densified amorphous SiO<sub>2</sub> network, one Kr atom by transition-state theory on r²SCAN on r²SCAN+rVV10 geometries (remark: not checked against measurements; the glass is a bond-switching model; uncertain by an order of magnitude or more; a real film may be far more permeable) -> log10 of the permeability in mol/(m s Pa) (dilute gas, 25 °C, median over 5 cells) -72.8, log10 of the permeability in mol/(m s Pa) (dilute gas, 200 °C, median over 5 cells) -51.3, log10 of the permeability in mol/(m s Pa) (dilute gas, 400 °C, median over 5 cells) -40.4, log10 of the permeability in mol/(m s Pa) (dilute gas, 900 °C, median over 5 cells) -29.3
Si<sub>30</sub>C<sub>10</sub>O<sub>55</sub>H<sub>30</sub> supercell representing OSG (SiCOH) with 1 terminal methyl per 3 Si, one triplet O2 molecule, at one cell's bottleneck, in a ring of 11 Si and 11 O atoms, centred 1.31 Å from the nearest atom of the undisturbed glass, closest contact O to H 2.35 Å by transition-state theory on r²SCAN+rVV10 (remark: not checked against measurements; the glass is a bond-switching model; the search can miss sites where the gas takes an electron or reacts; uncertain by an order of magnitude or more; a real film may be far more permeable) -> log10 of the permeability in mol/(m s Pa) (that cell's, dilute gas, 25 °C) -20.6, log10 of the permeability in mol/(m s Pa) (that cell's, dilute gas, 200 °C) -18.4, log10 of the permeability in mol/(m s Pa) (that cell's, dilute gas, 400 °C) -17.1
hydrogenated amorphous carbon (a-C:H) with 36% H (modelled as C96H54), one HCl molecule by transition-state theory on rev-vdW-DF2 on r²SCAN+rVV10 geometries (remark: not checked against measurements; the glass is a bond-switching model; may hold only below about 10^4 Pa; for the intact gas, which may also react with the glass; uncertain by an order of magnitude or more; a real film may be far more permeable; in some cells a lower path may be missing) -> log10 of the permeability in mol/(m s Pa) (dilute gas, 25 °C, median over 5 cells) -53.7
Si<sub>32</sub>P<sub>4</sub>O<sub>74</sub> model of phosphosilicate glass with one phosphorus atom per eight silicon atoms, one CO2 molecule by transition-state theory on r²SCAN+rVV10 (remark: not checked against measurements; the glass is a bond-switching model; may hold only below about 10^4 Pa; uncertain by an order of magnitude or more; a real film may be far more permeable; in some cells what the saddle joins is unconfirmed, or the barrier is only a lower bound for its path) -> log10 of the permeability in mol/(m s Pa) (dilute gas, 25 °C, median over 5 cells) -27.7
FSG (SiOF) with 7 at.% F (modeled as Si<sub>36</sub>F<sub>8</sub>O<sub>68</sub>), one Cl2 molecule, at one cell's bottleneck, in a ring of 8 Si and 8 O atoms, centred 2.44 Å from the nearest atom of the undisturbed glass, closest contact Cl to O 2.84 Å by transition-state theory on r²SCAN+rVV10 (remark: not checked against measurements; the glass is a bond-switching model; may hold only below about 10^4 Pa; uncertain by an order of magnitude or more; a real film may be far more permeable) -> log10 of the permeability in mol/(m s Pa) (that cell's, dilute gas, 25 °C) -30.9
amorphous SiO<sub>2</sub> (OH/Si = 1/6, modeled as Si<sub>36</sub>O<sub>75</sub>H<sub>6</sub>), one CH4 molecule by transition-state theory on PBE0-D3(BJ) on r²SCAN+rVV10 geometries (remark: not checked against measurements; the glass is a bond-switching model; uncertain by an order of magnitude or more; a real film may be far more permeable; in some cells counted from a lower form of the glass, or a lower path may be missing) -> log10 of the permeability in mol/(m s Pa) (dilute gas, 25 °C, median over 5 cells) -31.3, log10 of the permeability in mol/(m s Pa) (dilute gas, 200 °C, median over 5 cells) -25.1, log10 of the permeability in mol/(m s Pa) (dilute gas, 400 °C, median over 5 cells) -21.9
organosilica glass (SiCOH) with Si:CH3 = 3:2 (model composition Si<sub>27</sub>C<sub>18</sub>O<sub>45</sub>H<sub>54</sub>), one CO molecule by transition-state theory on PBE0-D3(BJ) on r²SCAN+rVV10 geometries (remark: not checked against measurements; the glass is a bond-switching model; uncertain by an order of magnitude or more; a real film may be far more permeable; in some cells a lower path may be missing, or the top is approximate, as no saddle converged, or one of the path's saddles is unconfirmed, so the barrier may be too low) -> log10 of the permeability in mol/(m s Pa) (dilute gas, 25 °C, median over 5 cells) -18.0, log10 of the permeability in mol/(m s Pa) (dilute gas, 200 °C, median over 5 cells) -16.8, log10 of the permeability in mol/(m s Pa) (dilute gas, 400 °C, median over 5 cells) -16.1
Si<sub>40</sub>O<sub>40</sub>N<sub>18</sub>C<sub>10</sub>H<sub>14</sub> model of amorphous SiOCN with 11 at.% hydrogen, one N2 molecule by transition-state theory on rev-vdW-DF2 on r²SCAN+rVV10 geometries (remark: not checked against measurements; the glass is a bond-switching model; for the intact gas, which may also react with the glass; uncertain by an order of magnitude or more; a real film may be far more permeable) -> log10 of the permeability in mol/(m s Pa) (dilute gas, 25 °C, median over 5 cells) -32.2, log10 of the permeability in mol/(m s Pa) (dilute gas, 200 °C, median over 5 cells) -25.8, log10 of the permeability in mol/(m s Pa) (dilute gas, 400 °C, median over 5 cells) -22.5
Si<sub>40</sub>O<sub>70</sub> model of amorphous SiOₓ with x = 1.75, one H2 molecule, at one cell's bottleneck, in a ring of 8 Si and 7 O atoms, centred 2.58 Å from the nearest atom of the undisturbed glass, closest contact H to O 2.63 Å by transition-state theory on r²SCAN+rVV10 (remark: not checked against measurements; the glass is a bond-switching model; uncertain by an order of magnitude or more; a real film may be far more permeable) -> log10 of the permeability in mol/(m s Pa) (that cell's, dilute gas, 25 °C) -15.1, log10 of the permeability in mol/(m s Pa) (that cell's, dilute gas, 200 °C) -14.0, log10 of the permeability in mol/(m s Pa) (that cell's, dilute gas, 400 °C) -13.4, log10 of the permeability in mol/(m s Pa) (that cell's, dilute gas, 900 °C) -12.7
hydrogenated amorphous silicon carbon nitride (SiCN:H) with 39 at.% H (model composition Si<sub>36</sub>N<sub>22</sub>C<sub>28</sub>H<sub>54</sub>), one H2O molecule, at one cell's bottleneck, centred 1.24 Å from the nearest atom of the undisturbed glass, closest contact H to N 1.76 Å by transition-state theory on r²SCAN+rVV10 (remark: not checked against measurements; the glass is a bond-switching model; for the intact gas, which may also react with the glass; uncertain by an order of magnitude or more; a real film may be far more permeable) -> log10 of the permeability in mol/(m s Pa) (that cell's, dilute gas, 200 °C) -24.7, log10 of the permeability in mol/(m s Pa) (that cell's, dilute gas, 400 °C) -21.9
silicon oxycarbide (amorphous, 9 at% C, 0 at% H, model formula Si<sub>42</sub>C<sub>10</sub>O<sub>64</sub>), one Cl2 molecule, at one cell's bottleneck, in a ring of 12 Si, 2 C and 10 O atoms, centred 2.88 Å from the nearest atom of the undisturbed glass, closest contact Cl to O 2.93 Å by transition-state theory on r²SCAN+rVV10 (remark: not checked against measurements; the glass is a bond-switching model; may hold only below about 10^2 Pa; for the intact gas, which may also react with the glass; the top is approximate, as no saddle converged; uncertain by an order of magnitude or more; a real film may be far more permeable) -> log10 of the permeability in mol/(m s Pa) (that cell's, dilute gas, 25 °C) -13.1
Si<sub>4</sub>O<sub>5</sub>N<sub>2</sub> glass, one H2 molecule, at one cell's bottleneck, in a ring of 7 Si, 1 N and 6 O atoms, centred 1.79 Å from the nearest atom of the undisturbed glass, closest contact H to O 2.20 Å by transition-state theory on r²SCAN+rVV10 (remark: not checked against measurements; a learned potential made the glass; uncertain by an order of magnitude or more; a real film may be far more permeable) -> log10 of the permeability in mol/(m s Pa) (that cell's, dilute gas, 25 °C) -28.9, log10 of the permeability in mol/(m s Pa) (that cell's, dilute gas, 200 °C) -22.9, log10 of the permeability in mol/(m s Pa) (that cell's, dilute gas, 400 °C) -19.9, log10 of the permeability in mol/(m s Pa) (that cell's, dilute gas, 900 °C) -16.7
hydrogenated amorphous silicon carbon nitride (SiCN:H) with 21 at.% H (model composition Si<sub>46</sub>N<sub>32</sub>C<sub>26</sub>H<sub>28</sub>), one He atom, at one cell's bottleneck, in a ring of 9 Si, 4 C and 5 N atoms, centred 1.49 Å from the nearest atom of the undisturbed glass, closest contact He to H 1.72 Å by transition-state theory on r²SCAN+rVV10 (remark: not checked against measurements; the glass is a bond-switching model; uncertain by an order of magnitude or more; a real film may be far more permeable) -> log10 of the permeability in mol/(m s Pa) (that cell's, dilute gas, 25 °C) -24.6, log10 of the permeability in mol/(m s Pa) (that cell's, dilute gas, 200 °C) -20.4, log10 of the permeability in mol/(m s Pa) (that cell's, dilute gas, 400 °C) -18.3
borophosphosilicate glass with a 3:2:14 molar ratio of boron to phosphorus to silicon (model composition Si<sub>28</sub>B<sub>6</sub>P<sub>4</sub>O<sub>75</sub>), one HF molecule, at one cell's bottleneck, in a ring of 8 Si, 2 B and 10 O atoms, centred 2.28 Å from the nearest atom of the undisturbed glass, closest contact H to O 1.49 Å by transition-state theory on r²SCAN+rVV10 (remark: not checked against measurements; the glass is a bond-switching model; may hold only below about 10^1 Pa; for the intact gas, which may also react with the glass; uncertain by an order of magnitude or more; a real film may be far more permeable) -> log10 of the permeability in mol/(m s Pa) (that cell's, dilute gas, 25 °C) -18.9
hydrogenated amorphous silicon carbide (a-SiC:H, 42 at.% H, Si<sub>40</sub>C<sub>44</sub>H<sub>60</sub> cell), one Xe atom, at one cell's bottleneck, in a ring of 10 Si and 10 C atoms, centred 1.31 Å from the nearest atom of the undisturbed glass, closest contact Xe to H 2.27 Å by transition-state theory on r²SCAN+rVV10 (remark: not checked against measurements; the glass is a bond-switching model; uncertain by an order of magnitude or more; a real film may be far more permeable) -> log10 of the permeability in mol/(m s Pa) (that cell's, dilute gas, 25 °C) -77.0, log10 of the permeability in mol/(m s Pa) (that cell's, dilute gas, 200 °C) -53.9, log10 of the permeability in mol/(m s Pa) (that cell's, dilute gas, 400 °C) -42.2
amorphous SiN:H network in which H makes up 20% of the atoms (Si<sub>44</sub>N<sub>62</sub>H<sub>26</sub> cell), one Kr atom, at one cell's bottleneck, in a ring of 8 Si and 8 N atoms, centred 1.32 Å from the nearest atom of the undisturbed glass, closest contact Kr to H 2.33 Å by transition-state theory on r²SCAN+rVV10 (remark: not checked against measurements; the glass is a bond-switching model; uncertain by an order of magnitude or more; a real film may be far more permeable) -> log10 of the permeability in mol/(m s Pa) (that cell's, dilute gas, 25 °C) -76.7, log10 of the permeability in mol/(m s Pa) (that cell's, dilute gas, 200 °C) -53.8, log10 of the permeability in mol/(m s Pa) (that cell's, dilute gas, 400 °C) -42.1
hybrid organosilica glass (SiCOH) with CH<sub>2</sub> substituted for one in four bridging oxygens (simulation cell Si<sub>32</sub>C<sub>16</sub>O<sub>48</sub>H<sub>32</sub>), one Ar atom by transition-state theory on r²SCAN on r²SCAN+rVV10 geometries (remark: not checked against measurements; the glass is a bond-switching model; may hold only below about 10^5 Pa; uncertain by an order of magnitude or more; a real film may be far more permeable) -> log10 of the permeability in mol/(m s Pa) (dilute gas, 25 °C, median over 5 cells) -28.4
HfSiO<sub>4</sub> glass, one triplet O2 molecule, at one cell's bottleneck, in a ring of 1 Hf, 5 Si and 6 O atoms, centred 1.89 Å from the nearest atom of the undisturbed glass, closest contact O to O 2.37 Å by transition-state theory on r²SCAN+rVV10 (remark: not checked against measurements; a learned potential made the glass; the search can miss sites where the gas takes an electron or reacts; uncertain by an order of magnitude or more; a real film may be far more permeable) -> log10 of the permeability in mol/(m s Pa) (that cell's, dilute gas, 25 °C) -38.3, log10 of the permeability in mol/(m s Pa) (that cell's, dilute gas, 200 °C) -29.9, log10 of the permeability in mol/(m s Pa) (that cell's, dilute gas, 400 °C) -25.5, log10 of the permeability in mol/(m s Pa) (that cell's, dilute gas, 900 °C) -21.0